Simulation summary

- La4Ti3O12 (R-3), Hf substituting for Ti (site 2 of 2), 1 in 6: PET-OMat-S (machine-learned potential) ΔE_sub -0.96 eV
- pilsenite (Bi₄Te₃), bismuth-site silver (AgBi) (6-fold site), sublattice concentration 1/16: PBEsol ΔE_sub 0.78 eV
- N3 Ti2 Zr1 (P-3m1, no. 164), nitrogen-site carbon (CN) (site 2 of 4), sublattice concentration 1/24: HSE06 ΔE_sub 1.31 eV
- Ge2 Hf1 Nb1 Ni1 (C2/m, no. 12), hafnium-site titanium (TiHf), sublattice concentration 1/6: r²SCAN+SOC (remark: doubtful: it includes the strain energy of another functional's geometry) ΔE_sub 0.25 eV